According to binary-encounter-Bethe (BEB) theory on G0W0 levels//ωB97X-D3(BJ), gaseous SiHEt2 (name: diethylhydridosilicon) (remark: not checked against measurements) has a total electron-impact ionization cross section Q_ion(50 eV) of 15.9 Å², a total electron-impact ionization cross section Q_ion(70 eV) of 16.4 Å², a total electron-impact ionization cross section Q_ion(100 eV) of 15.6 Å², a total electron-impact ionization cross section Q_ion(200 eV) of 12.0 Å², a total electron-impact ionization cross section Q_ion(500 eV) of 6.84 Å² and a total electron-impact ionization cross section Q_ion(1000 eV) of 4.10 Å².